Within ωB97M-V//ωB97X-D3(BJ), the gas-phase dissociation BMe(PH3)⁻ → B(PH3)⁻ + CH3 (remark: not checked against measurements) is found to have a ΔE_diss(0 K) of 3.21 eV.

Within ωB97M-V//ωB97X-D3(BJ), the gas-phase dissociation α-terpinene⁺ → C10H15 (SMILES C[C](C)C1=CC=C(C)CC1) + H⁺ (parent molecule: 1-isopropyl-4-methyl-1,3-cyclohexadiene) (remark: not checked against measurements) is found to have a ΔE_diss(0 K) of 9.48 eV.